Calculated properties

## isolated neutral V–Rb atom pair, lowest electronic state found, spin-unrestricted
scalar-relativistic r²SCAN results
difference between the numbers of majority- and minority-spin electrons at 1.2 Å: 4
difference between the numbers of majority- and minority-spin electrons at 1.3 Å: 4
difference between the numbers of majority- and minority-spin electrons at 1.4 Å: 4
difference between the numbers of majority- and minority-spin electrons at 1.5 Å: 4
difference between the numbers of majority- and minority-spin electrons at 1.6 Å: 4
difference between the numbers of majority- and minority-spin electrons at 1.8 Å: 4

## the reaction CH2CHC(O)CHCHCHC* + O* → CH2CHC(O)CHCCHC* + OH* on Ni(111)
rev-vdW-DF2 results
remark: not checked against measurements; close to its periodic image, so may depend on the cell's size
reaction energy E_rxn, non-interacting separate adsorbates: 0.40 eV

## formation of the H⁺ fragment ion from gaseous TaH2F2⁺ by neutral loss of TaHF2
ωB97M-V//ωB97X-D3(BJ) results
remark: not checked against measurements; a ground state's spin is unsure
ΔE_diss(0 K): 8.46 eV

## Hf_Al at the 180° (10-10) domain wall in wurtzite AlN, the zigzag inversion boundary IDB*, at -2% biaxial strain across the polar axis, charge +1, one defect per 92 Å² of wall, wall moving held flat
PBEsol on r²SCAN+rVV10 geometries results
remark: not checked against measurements; uncorrected for its images' field, which can attract the wall
energy barrier for the DW to step through the point defect, easy direction of motion: 3.247 eV
Ea for the wall step through the defect, harder direction: 3.368 eV
highest overall energy barrier for domain-wall motion past the defect in the easier direction: 3.625 eV
overall activation energy for the domain wall to cross the defect, harder direction: 3.638 eV

## (0001) face of ruthenium with atomic oxygen adsorbed in one of every four hcp hollows (2×2 periodicity), reaction BuSH → SBu* + H* (by S-H scission, on the surface's metal atoms; BuSH = butanethiol), 1.01 nm² cell, gas at 10 Pa
transition-state theory on optB88-vdW//r²SCAN+rVV10 results
remark: r2SCAN+rVV10 missed its lab check on sticking probabilities; with estimated vibrations
log10(r_net / s⁻¹) per site at 150 °C, competing reactions neglected: 4.4
log10(r_net / s⁻¹) per site at 250 °C, competing reactions neglected: 4.4
log10(r_net / s⁻¹) per site at 350 °C, competing reactions neglected: 4.3
log10(r_net / s⁻¹) per site at 450 °C, competing reactions neglected: 4.3

## reaction Zr(CH3NCH2)(N(CH3)2)2(Cp)* → Zr(N(CH3)2)2(Cp)* + CH3NCH2* on Si-terminated ZrSi2(021) (axes c < a < b)
optB88-vdW//rev-vdW-DF2 results
remark: this method puts whole depositions too far uphill
reaction energy E_rxn, non-interacting separate adsorbates: -0.62 eV

## PtHg4 (space group Im-3m), r2SCAN structure
PBEsol + Boltzmann transport with a constant relaxation time results
remark: the same calculation in r2SCAN missed its lab check on Hall coefficients for a constant mean free path
ordinary RH at 295 K (low-field limit, negative if electron-like): 19.5 ×10⁻¹⁰ m³/C

## gaseous CrH, name: chromium monohydride
binary-encounter-Bethe (BEB) theory on Hartree-Fock orbitals with an ωB97M-V threshold results
remark: not checked against measurements; Hartree-Fock's electronic state may differ from DFT's
total ionisation cross section σ_ion for 50 eV electrons: 4.53 Å²
total ionisation cross section σ_ion for 70 eV electrons: 4.55 Å²
total ionisation cross section σ_ion for 100 eV electrons: 4.33 Å²
total ionisation cross section σ_ion for 200 eV electrons: 3.48 Å²
total ionisation cross section σ_ion for 500 eV electrons: 2.13 Å²
total ionisation cross section σ_ion for 1000 eV electrons: 1.33 Å²

## gaseous Nb(OH), name: hydroxoniobium
ωB97M-V//ωB97X-D3(BJ) results
remark: the triplet is spin-contaminated, so the true gap may differ much
spin-state splitting E_triplet − E_quintet (no ZPE): 0.36 eV

## (001)-oriented SrRuO3/P4mm-BaTiO3/SrRuO3 heterostructure with RuO2-terminated electrodes under short-circuit boundary conditions, 17 cation planes thick, ending in BaO, at -1% biaxial strain, cubic perovskite SrRuO3 strained to fit the film, abrupt single-domain model
LDA on r²SCAN+rVV10 geometries results
remark: not checked against measurements; sensitive to spin; a band edge is near the Fermi level in r2SCAN+rVV10, so carriers may spill into the film
out-of-plane electric field Ez inside the film (negative if antiparallel to P): -2.7 MV/cm

## gaseous Pd(OAc), name: (acetato)palladium
PBE0-D3(BJ)//ωB97X-D3(BJ) results
remark: not checked against measurements
adiabatic ionization energy: 8.52 eV
electron affinity (adiabatic, anion rearranged): 1.31 eV
vertical electron detachment energy of the rearranged anion: 2.25 eV

## (La, W) co-doped monoclinic ZrO2 (P21/c) with 6.25% La and 3.12% W on the cation sites, stress-free, one quasi-random Zr29La2WO64 cell
r²SCAN+rVV10 results
average Bader charge per La atom: 2.14 e
average Bader charge per Zr atom: 2.68 e
average Bader charge per W atom: 3.12 e
average Bader charge per O atom: -1.33 e